When ordered Hf0.5Zr0.5Zn6In [I4/mmm] is calculated with MACE-MPA-0 (machine-learned potential), the heat of formation is -0.06 eV atom⁻¹.
When TaAg [P4/mmm] is calculated with SCAN (remark: doubtful: it includes the strain energy of another functional's geometry), the heat of formation is 0.37 eV atom⁻¹.
We ran PBEsol on Ti5Ni6Al [Immm] and found that its heat of formation is -0.44 eV atom⁻¹.
When Nb2PdPtGe2 [Pmc21] is calculated with MACE-MPA-0 (machine-learned potential), the heat of formation is -0.55 eV atom⁻¹.
When Fe3Co3Ni2 [Immm] is calculated with PBEsol, the heat of formation is 0.00 eV atom⁻¹.
We ran r²SCAN on Cu7Pb [I4/mmm] and found that its heat of formation is 0.15 eV atom⁻¹.
We ran RPA@r²SCAN on V5W2 [R-3m] and found that its heat of formation is -0.04 eV atom⁻¹.
We ran PBEsol on Lu2CrAlO6 [P4/mmm] (remark: not the ground state) and found that its heat of formation is -2.81 eV atom⁻¹.
We ran rev-vdW-DF2 on PdNiAuIn [Pmmm] and found that its heat of formation is -0.25 eV atom⁻¹.
When Na3VTe4 [P-43m] is calculated with LDA (remark: doubtful: it includes the strain energy of another functional's geometry), the heat of formation is -0.40 eV atom⁻¹.
When HgSn4S2Te3 [I4/mmm] is calculated with PBEsol, the heat of formation is -0.28 eV atom⁻¹.
We ran PBEsol on PdNi3Sn3 [Cm] and found that its heat of formation is -0.24 eV atom⁻¹.
We ran r²SCAN+rVV10 on TaPt2SSe5 [P3m1] and found that its heat of formation is -0.59 eV atom⁻¹.
We ran optB88-vdW on Pd6AlSb [Amm2] (remark: doubtful: it includes the strain energy of another functional's geometry) and found that its heat of formation is -0.38 eV atom⁻¹.
When ZrTaAg8 [C2/m] is calculated with LDA (remark: doubtful: it includes the strain energy of another functional's geometry), the heat of formation is 0.07 eV atom⁻¹.
When Hf4C2AsS [P-6m2] is calculated with SCAN+rVV10 (remark: doubtful: it includes the strain energy of another functional's geometry), the heat of formation is -1.31 eV atom⁻¹.